When Cs3K3ZnSe4 (P63mc) is calculated with DFT (PBEsol) (remark: doubtful: it includes the strain energy of another functional's geometry), the E_mix (ref. K6ZnSe4 and Cs6ZnSe4, both P63mc) is 18.41 meV atom⁻¹.